Calculated properties

CaYIr4 in F-43m, biaxially strained by +2% in the (001) plane by r²SCAN → volume 18.1 Å³/atom
hcp strontium by r²SCAN → density of states within about 0.2 eV of the Fermi level 1.290 states/eV per atom, mean Fermi velocity 3.180 10⁵ m/s, shear modulus (Hill average) 6.58 GPa, Young's modulus (Hill average) 16.72 GPa, energy relative to the fcc structure -3.61 meV/atom, Poisson's ratio (Hill average) 0.270; vs experimental value: Sr (fcc, Fm-3m): Young's modulus = 15.69 GPa, Poisson's ratio = 0.28 (polycrystal, derived from measured elastic moduli); Sr (α (A1), Fm-3m): shear modulus = 6.03 GPa (298 K)